Calculated properties

gaseous ZrCl2(OMe)2, name: dichlorodimethoxozirconium
functional: binary-encounter-Bethe (BEB) theory on G0W0 levels//ωB97X-D3(BJ)
remark: not checked against measurements
Maxwellian electron-impact ionization rate coefficient at Te = 2 eV: 3.7e-16 m³/s
Maxwellian electron-impact ionization rate coefficient at Te = 3 eV: 3.6e-15 m³/s
Maxwellian electron-impact ionization rate coefficient at Te = 5 eV: 2.5e-14 m³/s
Maxwellian electron-impact ionization rate coefficient at Te = 10 eV: 1.4e-13 m³/s

gaseous HNCO, name: isocyanic acid
functional: binary-encounter-Bethe (BEB) theory on G0W0 levels//ωB97X-D3(BJ)
remark: not checked against measurements
Maxwellian electron-impact ionization rate coefficient at Te = 2 eV: 4.8e-17 m³/s
Maxwellian electron-impact ionization rate coefficient at Te = 3 eV: 5.2e-16 m³/s
Maxwellian electron-impact ionization rate coefficient at Te = 5 eV: 4.3e-15 m³/s
Maxwellian electron-impact ionization rate coefficient at Te = 10 eV: 2.7e-14 m³/s

gaseous CoBr(CO)3, name: bromotricarbonylcobalt
functional: binary-encounter-Bethe (BEB) theory on G0W0 levels//ωB97X-D3(BJ)
remark: not checked against measurements; a ground state's spin is unsure
Maxwellian electron-impact ionization rate coefficient at Te = 2 eV: 5.3e-16 m³/s
Maxwellian electron-impact ionization rate coefficient at Te = 3 eV: 3.6e-15 m³/s
Maxwellian electron-impact ionization rate coefficient at Te = 5 eV: 2.1e-14 m³/s
Maxwellian electron-impact ionization rate coefficient at Te = 10 eV: 1e-13 m³/s

gaseous RuH(CO)2, name: dicarbonylhydridoruthenium
functional: binary-encounter-Bethe (BEB) theory on Hartree-Fock orbitals with an ωB97M-V threshold
remark: not checked against measurements
Maxwellian electron-impact ionization rate coefficient at Te = 2 eV: 5.7e-16 m³/s
Maxwellian electron-impact ionization rate coefficient at Te = 3 eV: 3.5e-15 m³/s

gaseous Ge(hmds)2, name: bis(bis(trimethylsilyl)amido)germanium
functional: binary-encounter-Bethe (BEB) theory on Hartree-Fock orbitals with an ωB97M-V threshold
remark: not checked against measurements
Maxwellian electron-impact ionization rate coefficient at Te = 2 eV: 1.2e-15 m³/s
Maxwellian electron-impact ionization rate coefficient at Te = 3 eV: 9.7e-15 m³/s
Maxwellian electron-impact ionization rate coefficient at Te = 5 eV: 6.6e-14 m³/s
Maxwellian electron-impact ionization rate coefficient at Te = 10 eV: 3.6e-13 m³/s

gaseous Y(NH2)(NMe2)2, name: amidobis(dimethylamido)yttrium
functional: binary-encounter-Bethe (BEB) theory on G0W0 levels//ωB97X-D3(BJ)
remark: not checked against measurements
Maxwellian electron-impact ionization rate coefficient at Te = 2 eV: 1.4e-15 m³/s
Maxwellian electron-impact ionization rate coefficient at Te = 3 eV: 8.4e-15 m³/s
Maxwellian electron-impact ionization rate coefficient at Te = 5 eV: 4.4e-14 m³/s
Maxwellian electron-impact ionization rate coefficient at Te = 10 eV: 2e-13 m³/s

gaseous Rh(NH2)(chd), name: amido(1,3-cyclohexadiene)rhodium
functional: binary-encounter-Bethe (BEB) theory on G0W0 levels//ωB97X-D3(BJ)
remark: not checked against measurements
Maxwellian electron-impact ionization rate coefficient at Te = 2 eV: 1.6e-15 m³/s
Maxwellian electron-impact ionization rate coefficient at Te = 3 eV: 9.3e-15 m³/s
Maxwellian electron-impact ionization rate coefficient at Te = 5 eV: 4.7e-14 m³/s
Maxwellian electron-impact ionization rate coefficient at Te = 10 eV: 2.1e-13 m³/s

gaseous 4-MeOC6H4NH2, name: 4-methoxyaniline
functional: binary-encounter-Bethe (BEB) theory on G0W0 levels//ωB97X-D3(BJ)
remark: not checked against measurements
Maxwellian electron-impact ionization rate coefficient at Te = 2 eV: 9.5e-16 m³/s
Maxwellian electron-impact ionization rate coefficient at Te = 3 eV: 5.8e-15 m³/s
Maxwellian electron-impact ionization rate coefficient at Te = 5 eV: 3.2e-14 m³/s
Maxwellian electron-impact ionization rate coefficient at Te = 10 eV: 1.5e-13 m³/s

gaseous SnF4(NMe3), name: tetrafluoro(trimethylamine)tin
functional: binary-encounter-Bethe (BEB) theory on G0W0 levels//ωB97X-D3(BJ)
remark: not checked against measurements
Maxwellian electron-impact ionization rate coefficient at Te = 2 eV: 9e-17 m³/s
Maxwellian electron-impact ionization rate coefficient at Te = 3 eV: 1.3e-15 m³/s
Maxwellian electron-impact ionization rate coefficient at Te = 5 eV: 1.3e-14 m³/s
Maxwellian electron-impact ionization rate coefficient at Te = 10 eV: 8.9e-14 m³/s

gaseous SiF4(NH3), name: amminetetrafluorosilicon
functional: binary-encounter-Bethe (BEB) theory on G0W0 levels//ωB97X-D3(BJ)
remark: not checked against measurements
Maxwellian electron-impact ionization rate coefficient at Te = 2 eV: 2.7e-17 m³/s
Maxwellian electron-impact ionization rate coefficient at Te = 3 eV: 4.6e-16 m³/s
Maxwellian electron-impact ionization rate coefficient at Te = 5 eV: 5.2e-15 m³/s
Maxwellian electron-impact ionization rate coefficient at Te = 10 eV: 4.2e-14 m³/s

gaseous OsCl3, name: osmium trichloride
functional: binary-encounter-Bethe (BEB) theory on G0W0 levels//ωB97X-D3(BJ)
remark: not checked against measurements
Maxwellian electron-impact ionization rate coefficient at Te = 2 eV: 4.2e-16 m³/s
Maxwellian electron-impact ionization rate coefficient at Te = 3 eV: 3.5e-15 m³/s
Maxwellian electron-impact ionization rate coefficient at Te = 5 eV: 2.3e-14 m³/s
Maxwellian electron-impact ionization rate coefficient at Te = 10 eV: 1.2e-13 m³/s

gaseous AlH2(OEt), name: ethoxodihydridoaluminium
functional: binary-encounter-Bethe (BEB) theory on G0W0 levels//ωB97X-D3(BJ)
remark: not checked against measurements
Maxwellian electron-impact ionization rate coefficient at Te = 2 eV: 2e-16 m³/s
Maxwellian electron-impact ionization rate coefficient at Te = 3 eV: 1.9e-15 m³/s
Maxwellian electron-impact ionization rate coefficient at Te = 5 eV: 1.4e-14 m³/s
Maxwellian electron-impact ionization rate coefficient at Te = 10 eV: 7.6e-14 m³/s

gaseous ZrCl4(AsH3), name: (arsine)tetrachlorozirconium
functional: binary-encounter-Bethe (BEB) theory on G0W0 levels//ωB97X-D3(BJ)
remark: not checked against measurements
Maxwellian electron-impact ionization rate coefficient at Te = 2 eV: 4.5e-16 m³/s
Maxwellian electron-impact ionization rate coefficient at Te = 3 eV: 4.5e-15 m³/s
Maxwellian electron-impact ionization rate coefficient at Te = 5 eV: 3.2e-14 m³/s
Maxwellian electron-impact ionization rate coefficient at Te = 10 eV: 1.7e-13 m³/s

gaseous ScCp2H, name: bis(cyclopentadienyl)hydridoscandium
functional: binary-encounter-Bethe (BEB) theory on Hartree-Fock orbitals with an ωB97M-V threshold
remark: not checked against measurements
Maxwellian electron-impact ionization rate coefficient at Te = 2 eV: 1.3e-15 m³/s
Maxwellian electron-impact ionization rate coefficient at Te = 3 eV: 8.2e-15 m³/s
Maxwellian electron-impact ionization rate coefficient at Te = 5 eV: 4.3e-14 m³/s
Maxwellian electron-impact ionization rate coefficient at Te = 10 eV: 1.9e-13 m³/s

gaseous Fe(OH)(Me-amd), name: (N,N'-dimethylacetamidinato)(hydroxo)iron
functional: binary-encounter-Bethe (BEB) theory on Hartree-Fock orbitals with an ωB97M-V threshold
remark: not checked against measurements
Maxwellian electron-impact ionization rate coefficient at Te = 2 eV: 4.8e-16 m³/s
Maxwellian electron-impact ionization rate coefficient at Te = 3 eV: 3.4e-15 m³/s
Maxwellian electron-impact ionization rate coefficient at Te = 5 eV: 2.1e-14 m³/s

gaseous CoCl2(C2H4), name: dichloro(ethylene)cobalt
functional: binary-encounter-Bethe (BEB) theory on G0W0 levels//ωB97X-D3(BJ)
remark: not checked against measurements
Maxwellian electron-impact ionization rate coefficient at Te = 2 eV: 3e-16 m³/s
Maxwellian electron-impact ionization rate coefficient at Te = 3 eV: 2.7e-15 m³/s
Maxwellian electron-impact ionization rate coefficient at Te = 5 eV: 1.9e-14 m³/s
Maxwellian electron-impact ionization rate coefficient at Te = 10 eV: 9.9e-14 m³/s

gaseous Mo(NMe2), name: (dimethylamido)molybdenum
functional: binary-encounter-Bethe (BEB) theory on Hartree-Fock orbitals with an ωB97M-V threshold
remark: not checked against measurements
Maxwellian electron-impact ionization rate coefficient at Te = 2 eV: 1.5e-15 m³/s
Maxwellian electron-impact ionization rate coefficient at Te = 3 eV: 7e-15 m³/s